First-principles data

When cubic ordered Sn<sub>0.75</sub>Si<sub>0.25</sub>C (space group P-43m) is calculated with TPSS, the mean electron mass is 2.71 electron masses. When cubic Cs<sub>2</sub>F<sub>6</sub>MoNa (space group Fm-3m) is calculated with PW91 (remark: doubtful), the mean electron mass is 7.43 electron masses. When rhombohedral CdPb<sub>3</sub>SSe<sub>3</sub> (space group R3m) (+1% biaxial strain parallel to (0001)) is calculated with DFT (PBEsol), the mean electron mass is 0.12 electron masses. We ran PBE+D3(BJ) on hexagonal AlAsBN (space group P-6m2) and found that its mean electron mass is 0.15 electron masses. When trigonal BaHf<sub>3</sub>O<sub>9</sub>Sr<sub>2</sub> (space group P-3m1) is calculated with LDA+U, the mean electron mass is 0.45 electron masses. When rhombohedral ordered Sn<sub>0.1</sub>Ge<sub>0.1</sub>Si<sub>0.8</sub>C (space group R3m) is calculated with DFT (PBEsol), the mean electron mass is 0.44 electron masses. We ran DFT (PBEsol) on Cu4In3AlO8 (space group P2/m) (at 4 GPa) and found that its mean electron mass is 0.51 electron masses. We ran DFT (LDA) on trigonal Se (space group P3<sub>1</sub>21) (under biaxial strain of +1.5% in the (0001) plane, other dimensions fixed) and found that its mean electron mass is 0.10 electron masses. We ran DFT (PBEsol) on tetragonal CuGaI<sub>4</sub> (space group I-4) (+2.25% biaxial strain parallel to (001)) (remark: doubtful) and found that its mean electron mass is 0.89 electron masses. When NiAs-type MgTe (+2% biaxial strain parallel to (10-10)) is calculated with BLYP, the mean electron mass is 0.27 electron masses. We ran DFT (LDA) on Al2AsSb (space group Pmn21) and found that its mean electron mass is 0.35 electron masses. We ran PBE+D3(BJ) on orthorhombic CO<sub>8</sub>Si<sub>3</sub> (space group Cmmm) and found that its mean electron mass is 0.54 electron masses. When trigonal Ba<sub>2</sub>Cl<sub>6</sub>Mg (space group P-3m1) is calculated with AM05, the mean electron mass is 0.51 electron masses. We ran DFT (PBEsol) on Zn5S3Se2 (space group R3m) (+3% shear strain between [0001] and [1-100]) and found that its mean electron mass is 0.14 electron masses. When hexagonal ordered W<sub>0.25</sub>Mo<sub>0.75</sub>S<sub>2</sub> (space group P-6m2) is calculated with WC, the mean electron mass is 0.57 electron masses. When a 2D form of PtS<sub>6</sub>TiZr is calculated with PBE+SOC, the mean electron mass is 1.01 electron masses. When monoclinic GeO<sub>6</sub>Ti<sub>2</sub> (space group C2) is calculated with AM05 (remark: doubtful), the mean electron mass is 1.82 electron masses. When orthorhombic KLaO<sub>6</sub>Zr<sub>2</sub> (space group Pmma) (+1.5% biaxial strain parallel to (001)) is calculated with TPSS, the mean electron mass is 0.69 electron masses. When orthorhombic O<sub>6</sub>Pb<sub>2</sub>SnZr (space group Amm2) (-2% biaxial strain parallel to (100)) is calculated with DFT (LDA), the mean electron mass is 0.44 electron masses. We ran GLLB-SC on trigonal AsGe<sub>2</sub>SbTe<sub>5</sub> (space group P3m1) and found that its mean electron mass is 0.09 electron masses. When cubic perovskite CsF<sub>3</sub>Zn is calculated with DFT (r2SCAN), the mean electron mass is 0.42 electron masses. We ran SCAN on PbAl2HfO6 (space group Imm2) and found that its mean electron mass is 1.15 electron masses. We ran SCAN on orthorhombic ordered Cs<sub>0.5</sub>K<sub>0.5</sub>Cl (space group Cmcm) (with the lattice vectors of CsAgCl<sub>2</sub>) and found that its mean electron mass is 0.78 electron masses. When monoclinic ordered Na<sub>0.5</sub>Li<sub>0.5</sub>BiHf<sub>2</sub>O<sub>6</sub> (space group Pm) is calculated with DFT (r2SCAN), the mean electron mass is 0.88 electron masses. We ran DFT (r2SCAN) on hexagonal O<sub>4</sub>SiTi (space group P-6m2) (remark: doubtful) and found that its mean electron mass is 6.84 electron masses. When hexagonal AlInO<sub>3</sub> (space group P6<sub>3</sub>/mmc) (at a pressure of 1.5 GPa) is calculated with PBE+D3, the mean electron mass is 0.26 electron masses. When tetragonal ordered Ba<sub>0.5</sub>Sr<sub>0.5</sub>HfO<sub>3</sub> (space group P4/mmm) (+1.2% shear deformation between [110] and [001]) is calculated with DFT (r2SCAN) (remark: doubtful: the result may have an error that comes from the set-up or the analysis), the mean electron mass is 0.50 electron masses. When rock-salt BrNa (space group Fm-3m) (-1.2% biaxial strain parallel to (001)) is calculated with DFT (PBEsol), the mean electron mass is 0.31 electron masses. We ran DFT (PBEsol) on PbSrTi2O6 (space group P4mm) (on the lattice of BaSrTi2O6) (remark: doubtful) and found that its mean electron mass is 0.72 electron masses. When tetragonal AlN<sub>2</sub>Y (space group P-4m2) is calculated with DFT (r2SCAN), the mean electron mass is 0.32 electron masses. We ran PBE+D3 on orthorhombic Ge<sub>2</sub>N<sub>2</sub>O (space group Imm2) (-1.5% uniaxial deformation along [010]) and found that its mean electron mass is 0.33 electron masses. We ran LAK on rhombohedral ordered LiTa<sub>0.5</sub>Nb<sub>0.5</sub>O<sub>3</sub> (space group R3) (remark: doubtful) and found that its mean electron mass is 1.36 electron masses.